Boltzmann equation in PET-OMat, on a structure that the potential relaxed and DFT didn't run on La2CeO5 (space group Pnma), temperature: 300 finished: wave-like tunneling fraction of κL at 300 K from the Boltzmann transport equation with a machine learning potential = 24 %, 4-phonon scattering normalised by total scattering for heat-transporting modes at 300 K (phonon Boltzmann equation, MLFF) = 3 %, phonon mean-free-path at a normalised accumulated thermal conductivity of 0.5 at 300 K (Peierls–Boltzmann equation, ML interatomic potential) = 10.2 nm, MLIP lattice thermal conductivity in the a direction at 300 K from the phonon BTE = 2.19 W m-1 K-1, b-axis lattice thermal conductivity at 300 K (machine-learned interatomic potential, phonon BTE) = 3.66 W m-1 K-1, lattice contribution to the c-axis thermal conductivity at 300 K from Boltzmann transport theory with a machine learning potential (MLP) = 2.43 W m-1 K-1